First-principles data

| compound | symmetry | case | functional | remark | result |
|---|---|---|---|---|---|
| InGa4BP6 | P1 | - | r2SCAN | - | cell length a 3.806 Å; unit-cell edge length b 6.615 Å; c-axis length 10.10 Å |
| BiSc3Te2(110) surface | I4/mmm, #139 | slab thickness = 11.7 Å | r2SCAN+D3(BJ)-ATM | - | density of states within about 0.2 eV of the Fermi energy 0.637 states/eV per atom |
| GaCuBe2S4 | I-42m, #121 | - | r2SCAN | - | cell length a 5.079 Å; c-axis length 10.20 Å |
| Au8Cs2Rb2AsP3 | C222, #21 | - | r2SCAN | - | ΔEf -0.47 eV atom⁻¹ |
| Ga2V2Nb | P4/mbm, #127 | - | HSE06 | - | density of states within about 0.4 eV of the Fermi energy 0.393 states/eV per atom |
| RuTlF6 | R-3m | - | r2SCAN | doubtful: it includes the strain energy of another functional's geometry | ΔEf -2.08 eV atom⁻¹ |
| IrSr2(110) surface | Fm-3m, #225 | slab thickness = 12.6 Å | HSE06 | - | calculated electronic band gap 0.00 eV |
| CaPd4Ge2 | P42/mnm | (001) surface, 7.7 Å film | HSE06 | doubtful: it includes the strain energy of another functional's geometry | surface energy σ 1.30 J/m² |
| Fe2K2Rb4O5 | Cm, #8 | neutral vacant O site (Va_O) (site 3 of 3), pure-element reservoirs, 26-atom supercell | r2SCAN+rVV10 | - | formation enthalpy 5.27 eV |
| ZrY4Si3 | P-31m, #162 | substitutional Hf impurity at the Zr site (Hf_Zr), 1 in every 4 substituted | rVV10 | - | density of states within about 0.4 eV of the Fermi energy 0.771 states/eV per atom |
| Ga6NP2As3 | Pm, #6 | substitutional O impurity at the N site (O_N), 1 in every 4 substituted | HSE06 | doubtful | energy of substitution -2.60 eV |
| Ca2Au2PSb | P3m1 | neutral P vacancy, 24-atom cell, from the pure elements | r2SCAN | - | formation enthalpy 2.11 eV |
| Nb2Zn3Ga | R-3m | Sc substituting for Nb, 1 in 8 | rVV10 | - | energy of substitution -0.23 eV |
| KGeH3 | Pmn21 | neutral Ge vacancy, 40-atom cell, from the pure elements | HSE06 | doubtful: it includes the strain energy of another functional's geometry | formation enthalpy 0.91 eV |
| Zr4CN3 | P4/mmm | (110) surface, 6.9 Å film | rVV10 | - | workfunction 2.69 eV |
| Rb2ThSnS4 | P2/m | Cs substituting for Rb (site 2 of 2), 1 in 8 | r2SCAN | - | cell length a 7.421 Å; unit-cell edge length b 4.248 Å; c-axis length 7.998 Å; average distance from the dopant site to its 6 nearest neighbors 3.472 Å; volume change per atom 0.913 % |